Calculated properties

[rev-vdW-DF2] CH3CH2CH2CH3* → CH3CH2CH2CH2* + H* on Al/Ir-terminated IrAl(110) (remark: not checked against measurements): reaction energy (each species adsorbed separately) = -0.12 eV
[PBE0-D4//rev-vdW-DF2] solid Ti(C14H18Si2)(NEt2)2 (C14H18Si2 has SMILES C[Si]1(C)c2ccc[c-]2[Si](C)(C)c2ccc[c-]21), molecular crystal, P21/c symmetry, primitive-cell Z = 4, hypothetical structure with the Zr analogue as template (remark: the same calculation in rev-vdW-DF2 missed its lab check on differences between like compounds; the molecule's bonding changes as it leaves the crystal): static sublimation energy (no vibrations) = 89.3 kJ/mol, sublimation enthalpy at 298 K (estimated as the static energy minus 2RT) = 84.4 kJ/mol, D4 dispersion part of the static sublimation energy = 147.6 kJ/mol
[r²SCAN + a Boltzmann size-effect model] ScCu2Si2 [I4/mmm], (111) top surface, current along [1-10], single crystal with fully diffuse surfaces (remark: not checked against measurements; its bulk resistivity comes from a calculation that missed its lab check): thin-film resistivity at 295 K (5 nm thick) = 22.8 μΩ cm, thin-film resistivity at 295 K (10 nm thick) = 16.3 μΩ cm, thin-film resistivity at 295 K (20 nm thick) = 12.8 μΩ cm
[r2SCAN] cubic Mo3Al intermetallic [Pm-3n], freestanding 0.48-nm-diameter nanowire oriented along the [100] direction, 6 atoms/cell, cell formula Al2Mo4: share of the bulk's bonds lost in the ideal cut (bonds of up to 3.32 Å) = 55 %, share of undercoordinated atoms in the ideal cut = 100 %
[r2SCAN] Sb substituting for Cu at the Σ5 (210)[001] symmetric tilt grain boundary in fcc Cu, one Sb atom per 0.14 nm² of boundary, pulled along its normal at 0 K with the lateral lattice held, 30-site bicrystal 3.6 Å across at its narrowest with boundaries 12 Å apart, strain counted from the clean bicrystal's length: distance between the Cu-Cu neighbours that the load stretches most (at the highest stress) = 3.26 Å, radius of the largest void, to the nearest nucleus (at the highest stress) = 2.3 Å, largest lateral slip between neighbouring atoms (at the highest stress) = 0.1 Å
[PBEsol at r²SCAN's lattice] zincblende GaAs, complex of Be incorporated on the Ga sublattice and the H interstitial, charge 0, C3v symmetry, local vibrational mode: the highest of 4, mainly a stretch of As-H (remark: rough, as the stretch pulls hard on its neighbours): harmonic wavenumber (64-site cell, one k-point) = 1923 cm-1
[LAK on r²SCAN geometries] In-Ga-Zn oxide (amorphous, 1:3:2 metal atomic ratio), Ga atom (bonded to 4 O; 2.80 Å from the defect) at an O vacancy (charge +2; the missing O was bonded to 1 In and 2 Ga; nearest metals Ga at 2.3 Å, In at 2.3 Å, Ga at 2.8 Å, Ga at 3.2 Å and Ga at 3.2 Å) (remark: such values missed their lab check; a learned potential made the glass): quadrupole coupling C_Q of ⁷¹Ga = -8.9 MHz
[HSE06-D3(BJ)//r²SCAN+rVV10] (2×1)-reconstructed Ge(100) carrying one Cl on every dimer atom, etch step (*Ge)2(*GeCl)GeCl → the surface without it + GeCl2(g) (GeCl2 leaving, with its neighbour's Cl), A = 1.28 nm² per surface cell (remark: r2SCAN+rVV10 missed its lab check on barriers; a lower path may exist; for the first to leave a perfect terrace; the products lie above the transition state; the saddle covers only part of the step): activation barrier = 2.86 eV, overall barrier (largest rise from any state to a later one, desorption included) = 3.90 eV
[RPBE] orthorhombic NiSi (nickel silicide) [Pnma], structure type MnP, b < a < c, shear plane (101), shear direction [010], all other σ_ij = 0 (remark: not well converged with the k-mesh, so an early peak may not be real): true shear stress (at 11.4% shear strain) = 9.95 GPa, true shear stress (at 12.2% shear strain) = 9.85 GPa, true shear stress (at 13.1% shear strain) = 9.70 GPa, true shear stress (at 14% shear strain) = 9.74 GPa, true shear stress (at 15.8% shear strain) = 10.0 GPa, true shear stress (at 17.5% shear strain) = 10.5 GPa
[harmonic transition-state theory on rev-vdW-DF2] the reaction P2* → 2 P* on Al/Co-terminated CoAl(110) (remark: this method missed its lab check on barriers; the saddle has no imaginary mode on a rigid slab): log10 of the forward rate constant in s⁻¹ (200 °C) = 10.9, log10 of the forward rate constant in s⁻¹ (300 °C) = 11.2, log10 of the forward rate constant in s⁻¹ (400 °C) = 11.4, log10 of the backward rate constant in s⁻¹ (300 °C, per site at unit coverages) = 4.6
[PW6B95-D3(BJ)//ωB97X-D3(BJ)] reactant complex of the gas-phase reaction Hf(N(CH3)2)4 + SiH3NHSiH3 → Hf(N(SiH3)2)(N(CH3)2)3 + HN(CH3)2, singlet; second reactant: a molecular model of an imide bridge; surface modeled: silicon nitride (remark: not checked against measurements): enthalpy at 298 K relative to the separated reactants = -46.7 kJ/mol
[HSE06 + Boltzmann transport with a constant mean free path] tetragonal HfNi4As2 (hafnium nickel arsenide) [P4_2/mnm], r2SCAN lattice parameters and atomic positions (remark: the same calculation in r2SCAN missed its lab check): apparent carrier density from the size of the mean Hall coefficient at 295 K = 5.54 ×10²² cm⁻³, Hall mobility at 295 K per nm of mean free path = 0.931 cm²/(V s)
[r²SCAN + transition-state theory with r²SCAN vibrations] Hf vacancy on Si-terminated C49 HfSi2(021), ideal truncation of the bulk crystal (remark: this method missed its lab check on pure metals' adatoms; its lowest form is Si vacancy plus Hf vacancy plus Si adatom; a lower path may exist; a lower form of the defect may exist; another, rearranged cut of this plane is lower; this ideal face wouldn't be stable in equilibrium): log10 of the defect's own diffusion coefficient in cm²/s at 300 °C (across [100]) = -30.6, log10 of the surface mass-transport diffusivity δD in cm³/s at 100 °C (across [100], stoichiometric crystal) = -67.9, log10 of the surface mass-transport diffusivity δD in cm³/s at 300 °C (across [100], stoichiometric crystal) = -46.8, log10 of the surface mass-transport diffusivity δD in cm³/s at 400 °C (across [100], stoichiometric crystal) = -41.0
[one-shot HSE06 on r²SCAN+rVV10 orbitals and geometries] a free-standing (010) film of 5 cation layers cut from non-polar orthorhombic (Pbcn) HfO2, indexed on a 4.9 × 5.7 × 5.2 Å cell, bare (remark: this method missed its lab check; the k-mesh can miss a band edge): ionisation energy (from the bulk band edge, mean of both faces) = 8.57 eV
[LDA] La,Al-codoped polar orthorhombic (Pca2_1) Hf0.5Zr0.5O2 with La on 3.12% and Al on 3.12% of the cation sites and compensating vacancies on 1.56% of the O sites, mechanically free, single Hf15Zr15LaAlO63 SQS, monodomain, long axis as 1, polarization as 3, sign of P taken from the fluorite reference (remark: not checked against measurements): elastic constant C11 = 373 GPa, elastic constant C22 = 355 GPa, elastic constant C33 = 341 GPa, elastic constant C23 = 112 GPa, elastic constant C13 = 111 GPa, elastic constant C12 = 147 GPa
[HSE06 at r²SCAN's lattice] m-ZrO2, complex of C incorporated on the O sublattice and Si incorporated on the Zr sublattice, charge +4, at a 3-fold site of O, C1 symmetry, local vibrational mode: the 2nd highest of 3, mainly a stretch of O-C (remark: its lab check passed, but had no case like this): harmonic wavenumber = 1409 cm-1
[ωB97X-D3(BJ)] gaseous Si(SH)3⁻, singlet, anion of: tris(sulfanyl)silicon: Hirshfeld charge on the Si atom = -0.13 e, least positive Hirshfeld charge on one sulfanyl ligand = -0.29 e, most positive Hirshfeld charge on one sulfanyl ligand = -0.28 e
[r²SCAN-D4//ωB97X-D3(BJ)] product complex (PC) for the abstraction IrF6(g) + H(g) → IrF5(g) + HF(g), multiplicity = 3 (remark: not checked against measurements; strong spin-orbit coupling is left out): enthalpy at 298 K relative to the separated reactants = -267.0 kJ/mol
[PBE0-D3(BJ) on r²SCAN+rVV10 geometries] Y2Si2O7 glass, reaction Si-O + H2O → Si-OH + H-O of one molecule with one Si-O bond, single typical site, bond length 1.64 Å, target Si coordination: 4 O, leaving O coordination: 1 Si and 2 Y, angles to the bond at O: 97°, 124° (remark: the same calculation in r2SCAN+rVV10 missed its lab check on reaction energies; a learned potential made the glass; other bonds change too; the search is unsure in glasses with a metal): reaction energy (from the free gas and the empty glass, negative if favourable) = 0.44 eV
[PBEsol on r²SCAN geometries] cubic InAs (indium arsenide) [F-43m], N substituting for As at the (110) antiphase boundary, after shear displacement parallel to the boundary plane, starting from the ideal structure, defect charge q = 0 (remark: not checked against measurements; the reference site may not be converged): segregation energy (on the site nearest the fault plane, negative if bound) = 0.191 eV, segregation energy (on the lowest site near the fault, negative if bound) = -0.158 eV
[HISS + transition-state theory with r²SCAN prefactors] H_i in a-In-Ga-Zn-O (In:Ga:Zn = 4:1:1), sample #6, 174 atoms (remark: a learned potential made the glass; the activation energy is too high, to judge by measurements; the highest saddle's energy is only estimated): log10 of the defect's diffusivity in cm²/s (charge +1, at 100 °C) = -26.5, log10 of the defect's diffusivity in cm²/s (charge +1, at 200 °C) = -20.9, log10 of the defect's diffusivity in cm²/s (charge +1, at 300 °C) = -17.2, log10 of the defect's diffusivity in cm²/s (charge +1, at 400 °C) = -14.6
[optB88-vdW//r²SCAN+rVV10] clean (0001) facet of Ru, reaction RuO4 → RuO4* (between the inhibitors) at a full inhibitor layer of butylphosphonic acid (bound by BuPO3H2 → PC4H10O3* + ½ H2; 5.7 per nm²), less one molecule per cell,, slab cell with a surface area of 1.57 nm² (remark: not checked against measurements; other bonds change too; the adsorbed precursor is ionized, so this holds only at about one per cell; the reference layer relaxed to a lower form; the top may be a constrained point on the way into the layer): activation barrier (from the adsorbed state) = 0.17 eV
[r²SCAN on r²SCAN+rVV10 geometries] polar o-phase (Pca21) Hf0.5Zr0.5O2 (010) film with 6 layers of metal ions and vacuum on both sides, polar axis: c, cation order: alternating Hf/Zr planes, biaxial strain: +1.5%, adsorbates: none (remark: not checked against measurements): energy of the equally strained crystal that it was cut from relative to the bulk monoclinic (P21/c) phase without strain = 66.6 meV per cation
[PBEsol + Landauer transport] interstitial N at the (112)[1-10] symmetric tilt grain boundary in C11b MoSi2, solute coverage of 1.22 nm⁻² (remark: the same calculation in r2SCAN missed its lab check on pure metals' clean boundaries; may not be converged; sensitive to the cell, as the crystal has few channels): specific resistance added to the clean boundary's = 15.3 fΩ m², specific resistance = 29.0 fΩ m², mean electron reflection probability = 80.7 %, Landauer conductance per area = 0.02786 ×10¹⁵ S/m²
[B2GP-PLYP-D3(BJ)//ωB97X-D3(BJ)] I⁺ fragment ion production via e⁻ + SbCl2I → SbCl2 + I⁺ + 2e⁻ in the gas phase (remark: not checked against measurements): thermochemical threshold energy at 0 K = 12.44 eV
[r²SCAN+rVV10] SiMe3Cl adsorbed on diamond(100)-(2×1), with one H on each dimer atom, molecular adsorbate, areal density 0.99 nm⁻² (remark: not checked against measurements): adsorption energy (negative if bound) = -0.36 eV
[HISS] 4H-SiC [P63mc], Ni on Si's site, on the hexagonal site of Si, net spin 1 μB at charge +1 and 2 μB at charge 0 (remark: from an extrapolated curve; such barriers missed their lab check, and real ones can be far lower): classical capture barrier from the configuration-coordinate curves (hole capture at charge 0) = 0.03 eV
[transition-state theory on optB88-vdW//r²SCAN+rVV10] clean (0001) facet of Co, reaction Ru(tmm)(CO)3 → Ru(tmm)(CO)2* + CO* (Ru(tmm)(CO)3 = tricarbonyl(trimethylenemethane)ruthenium) at a full inhibitor layer of acetic acid (bound by AcOH → C2H3O2* + ½ H2; 6.8 per nm²), surface cell area 1.47 nm², p = 10 Pa (remark: not checked against measurements; a structure isn't fully relaxed; a surface atom is drawn up, over an unknown barrier; from a constrained structure, not a true saddle; the final products' energy is unknown; the inhibitors move aside, over an unknown barrier; with estimated vibrations): log10 of the net rate per site in s⁻¹, ignoring competing reactions (150 °C) = -31.3, log10 of the net rate per site in s⁻¹, ignoring competing reactions (250 °C) = -25.6, log10 of the net rate per site in s⁻¹, ignoring competing reactions (350 °C) = -21.6
[rev-vdW-DF2] BN(CH3)2 adsorbate on W(110): net Bader charge on the adsorbate = -0.58 e, work function change on adsorption (one adsorbate per 1.14 nm²) = -0.69 eV, highest harmonic wavenumber of the adsorbate = 2999 cm-1
[transition-state theory on r²SCAN+rVV10] F-covered bixbyite In2O3(111) with 3.4 F atoms per nm², ligand transfer F* + SOCl2 → Cl* + SOFCl, which hands Cl to a top In atom (originally bonded to 3 O and 3 F), A = 1.78 nm² per surface cell (remark: this method missed its lab check on barriers; a higher saddle may lie on the way; the barrier may be largely the molecule's release from another site; the products lie above the transition state): log10 of the rate of crossing the barrier in s⁻¹ (from the gas at 1 Torr, per free site, 150 °C) = -5.0, log10 of the rate of crossing the barrier in s⁻¹ (from the gas at 1 Torr, per free site, 250 °C) = -4.0, log10 of the rate of crossing the barrier in s⁻¹ (from the gas at 1 Torr, per free site, 350 °C) = -3.3, log10 of the rate constant of crossing the barrier in s⁻¹ (from the adsorbed state, 150 °C) = -3.8, log10 of the rate constant of crossing the barrier in s⁻¹ (from the adsorbed state, 250 °C) = -0.7, log10 of the rate constant of crossing the barrier in s⁻¹ (from the adsorbed state, 350 °C) = 1.4
[a collision-limit estimate on r²SCAN-D4//PBE0-D3(BJ)] the gas-phase reaction TiF3(OH) → TiF2(OH) + F (remark: not checked against measurements): log10 of an upper bound on the high-pressure rate constant in s⁻¹ (200 °C) = -47.1, log10 of an upper bound on the high-pressure rate constant in s⁻¹ (300 °C) = -35.9, log10 of an upper bound on the high-pressure rate constant in s⁻¹ (400 °C) = -28.0
[r²SCAN+rVV10] Hf0.5Zr0.5O2 in the tetragonal P42/nmc structure with Y replacing 6.25% of the cations, charge-balanced by vacancies on 1.56% of the O sites, +3% biaxial strain relative to the polar phase's (001) plane, lowest-energy orientation for this phase, one Hf15Zr15Y2O63 SQS cell (remark: the tetragonal cell is distorted, and is tetragonal only on average): effective coordination number of Y = 7.3, mean bond length of Y = 2.341 Å, effective coordination number of Hf = 6.1, mean bond length of Hf = 2.119 Å, effective coordination number of Zr = 6.0, mean bond length of Zr = 2.123 Å